First-principles data

Pb4Hf2TiSnO12 (space group I4mm); DFT-PBE (remark: doubtful: it includes the strain energy of another functional's geometry); energy of mixing from Pb2HfTiO6 and Pb2HfSnO6 in the P4mm structure -0.113 meV/atom